Simulation summary

DFT-HSE06 gives a CaO₂(010) slab (C2/c) (3.5 Å thick) a calculated band gap of 4.56 eV.